First-principles data

With PBEsol, we obtain for randomly distributed Pd_Ru substitutional defects in RuAl (space group Pm-3m) (Ru-site fraction 24%, overall site fraction 11.8/100) a density of states at the Fermi level of 0.52 states/(eV atom).

With LDA on PBEsol geometries, we obtain for randomly distributed Os_Si substitutional defects in OsSi (space group Pm-3m) (starting from ferromagnetic order, with defects on 12% of silicon positions, or 6.1 out of 100 sites in the crystal) (remark: relaxed without spin) a density of states at the Fermi level of 0.32 states/(eV atom).

With r2SCAN, we obtain for an unsupported (110) film with a thickness of 1.12 nm, made of W (space group Im-3m) (5 atomic layers thick, top surface covered by an ordered oxygen overlayer at 7 atoms nm⁻²) a Fermi-level DOS normalized per conductor atom of 0.528 states/(eV atom).

With PBEsol, we obtain for randomly distributed Ti_Ni substitutional defects in NiSi (space group Pnma) (Ni-site fraction 12%, overall site fraction 6.2/100) (remark: a cell changed shape, which a film might not allow) a density of states at the Fermi level of 0.40 states/(eV atom).

Calculations on randomly distributed Ag_Ir substitutional defects in Ir (space group Fm-3m) (12.0 defects per 100 lattice sites) with PBEsol yield a density of states at the Fermi level of 0.96 states/(eV atom).

With r²SCAN on PBEsol geometries, we obtain for randomly distributed Nb_Al substitutional defects in NiAl (space group Pm-3m) (starting from ferromagnetic order, with defects on 24% of aluminum positions, or 11.8 out of 100 sites in the crystal) (remark: this functional tends to overestimate metals' moments) a density of states at the Fermi level of 0.54 states/(eV atom).

Calculations on randomly distributed Ir_Mo substitutional defects in Mo (space group Im-3m) (12.0 defects per 100 lattice sites) with LDA on PBEsol geometries yield a density of states at the Fermi level of 0.78 states/(eV atom).